r2SCAN+U shifted to the HSE06 gap predicts that kotoite-type B2Ni3O6 has a real part of the refractive index for E ∥ a at 589 nm of 1.91, a nb(589 nm) of 1.88 and an index of refraction along c at a wavelength of 589 nm of 1.88. r2SCAN+rVV10 shifted to the HSE06 gap gives Na2S3Sn2 (No. 8) a 589 nm refractive index for polarization 28° off the c-axis of 2.90, a nb(589 nm) of 2.94 and a refractive index at 589 nm in a direction 41° from the a axis of 3.27. r2SCAN+rVV10 shifted to the HSE06 gap predicts that HI2Tb (No. 160) has an ordinary index no at 589 nm (E ⊥ c) of 2.45 and an index of refraction along c at a wavelength of 589 nm of 2.41. r2SCAN shifted to the HSE06 gap predicts that AuF6Ru (No. 148) has an ordinary index no at 589 nm (E ⊥ c) of 1.08 and an index of refraction along c at a wavelength of 589 nm of 0.44. r2SCAN+rVV10 shifted to the HSE06 gap gives BaSb2Te4 (No. 63) a real part of the refractive index for E ∥ a at 589 nm of 4.05, a nb(589 nm) of 4.29 and an index of refraction along c at a wavelength of 589 nm of 6.34. r2SCAN+U shifted to the HSE06 gap predicts that Ca2NiO8Ta2 (No. 15) has a refractive index at 589 nm in a direction 18° from the a axis of 2.03, a nb(589 nm) of 2.06 and a 589 nm refractive index for polarization 20° off the c-axis of 2.07. r2SCAN+rVV10 shifted to the HSE06 gap gives C15H14F2O3S (No. 2) a refractive index at 589 nm in a direction 34° from the a axis of 1.56, a 589 nm refractive index for polarization 43° off the c-axis of 1.86 and a 589 nm refractive index along an indicatrix axis inclined at 31° to b of 1.90. r2SCAN+rVV10 shifted to the HSE06 gap gives MgBr2·6H2O (No. 12) a nb(589 nm) of 1.57, a 589 nm refractive index for polarization 13° off the c-axis of 1.59 and a refractive index at 589 nm in a direction 16° from the a axis of 1.61.